DFT results

r2SCAN+rVV10 predicts that amorphous 77Ta₂O₅·12La₂O₃·11Al₂O₃ (remark: a learned potential made the glass; this method failed its lab check; its conductivities tend to be low) has a κ_AF at 300 K of 0.657 W m-1 K-1 and a D_th at 300 K of 0.301 mm²/s. r²SCAN predicts that Mo₆₈Ta₂₆Si₆ metallic glass (remark: a learned potential made the glass; some cells are partly ordered; this method failed its lab check) has a total thermal conductivity at 600 K of 12.9 W m-1 K-1. r2SCAN+rVV10 gives a-Ge₇Sb₃₅Se₅₈ (remark: a learned potential made the glass) an optical dielectric constant of 10.3 and a static permittivity ε_s of 27.3. r2SCAN+rVV10 gives amorphous Al57Hf43 oxynitride with 50% N (remark: a learned potential made the glass) a mean Born effective charge (BEC) on aluminum atoms of 2.83 e, a mean Born effective charge (BEC) on hafnium atoms of 4.54 e, a mean Born effective charge (BEC) on nitrogen atoms of -2.82 e and a mean Born effective charge (BEC) on oxygen atoms of -2.36 e. r2SCAN+rVV10 predicts that a-Ge₃₁Sb₃₃S₃₆ (remark: a learned potential made the glass) has an optical dielectric constant of 16.2 and a static permittivity ε_s of 28.4. r2SCAN+rVV10 gives a-Si₅₅C₁₂N₂₈H₅ (2.424 g/cm3) (remark: a learned potential made the glass) a P of -4.2 GPa. r²SCAN predicts that amorphous Ge24As14Sb6Te56 (remark: a learned potential made the glass) has an ε(0) of 23.439. r²SCAN gives amorphous 76.1ZnO·8.7Ga₂O₃·15.2SnO₂ (remark: a learned potential made the glass) an ε(0) of 13.467. r2SCAN+rVV10 predicts that a-Ge₃₃Te₄₅Se₂₂ (remark: a learned potential made the glass) has a specific heat capacity in the harmonic approximation at 100 K of 0.190 J/(g K), a specific heat capacity in the harmonic approximation at 150 K of 0.219 J/(g K), a specific heat capacity in the harmonic approximation at 200 K of 0.232 J/(g K), a specific heat capacity in the harmonic approximation at 250 K of 0.239 J/(g K), a specific heat capacity in the harmonic approximation at 300 K of 0.243 J/(g K) and a specific heat capacity in the harmonic approximation at 400 K of 0.247 J/(g K). a learned potential gives amorphous As57Te38.7Se4.3 a volumetric mass density of 5.149 g/cc, an atomic density of 32.478 atoms/nm³ and a mean coordination number (MCN) of 2.661. r2SCAN+rVV10 gives amorphous 49.3In₂O₃·29.9SnO₂·20.9MgO (remark: a learned potential made the glass; this method failed its lab check; its conductivities tend to be low) an Allen-Feldman thermal conductivity at 600 K of 0.908 W m-1 K-1. r2SCAN+rVV10 predicts that amorphous 52.6HfO₂·42.1SiO₂·5.3Nb₂O₅ (remark: a learned potential made the glass) has a specific heat capacity in the harmonic approximation at 100 K of 0.148 J/(g K), a specific heat capacity in the harmonic approximation at 150 K of 0.223 J/(g K), a specific heat capacity in the harmonic approximation at 200 K of 0.283 J/(g K), a specific heat capacity in the harmonic approximation at 250 K of 0.330 J/(g K), a specific heat capacity in the harmonic approximation at 300 K of 0.368 J/(g K) and a specific heat capacity in the harmonic approximation at 400 K of 0.420 J/(g K). r2SCAN+rVV10 gives a-As₃₈Te₆₂ (remark: a learned potential made the glass; its conductivities tend to be high) a Cahill-Watson-Pohl minimum thermal conductivity at T = 300 K of 0.25 W m-1 K-1, a high-T Cahill-Watson-Pohl minimum thermal conductivity of 0.25 W m-1 K-1, a compressional wave velocity of 2.22 km s⁻¹ and a v_T of 1.18 km s⁻¹. HSE gives Re on Ti's site in amorphous TiO2 (mean over sites) (remark: this method failed its lab check; a learned potential made the glass; only 2 of 6 sites gave a value) an effective on-site correlation energy U at charge 0 of 0.55 eV. r2SCAN+rVV10 predicts that amorphous 77.3TiO₂·22.7La₂O₃ (remark: a learned potential made the glass; this method failed its lab check; its conductivities tend to be low) has an Allen-Feldman thermal conductivity at 100 K of 0.409 W m-1 K-1, an Allen-Feldman thermal conductivity at 150 K of 0.576 W m-1 K-1, an Allen-Feldman thermal conductivity at 200 K of 0.699 W m-1 K-1, an Allen-Feldman thermal conductivity at 250 K of 0.787 W m-1 K-1, an Allen-Feldman thermal conductivity at 400 K of 0.930 W m-1 K-1 and an Allen-Feldman thermal conductivity at 500 K of 0.975 W m-1 K-1. HSE gives interstitial Ag in amorphous TeO2 (mean over sites) (remark: this method failed its lab check; a learned potential made the glass) an effective on-site correlation energy U at charge 0 of -1.30 eV.